| formula | functional | Poisson's ratio (Hill) | polycrystalline longitudinal sound velocity [km s⁻¹] | polycrystalline transverse sound velocity [km s⁻¹] | elastic Debye temperature θD [K] | lab value |
|---|---|---|---|---|---|---|
| rock salt InAs | r²SCAN | 0.302 | 4.111 | 2.191 | 256.3 | InAs (F-43m): Poisson's ratio = 0.3, longitudinal speed of sound = 4.2 km/s, transverse speed of sound = 2.35 km/s; InAs (sphalerite, F-43m): Debye temperature = 249 K (0 K) |